Computed values

Task: estimate the HSE06 result for a Na$_\text{Cd}$ center in wurtzite CdSe.
Answer: d$_{min}$(Na–Se), q = +1 2.64 angstrom and displacement of Na from the lattice site in charge state +1 0.72 angstrom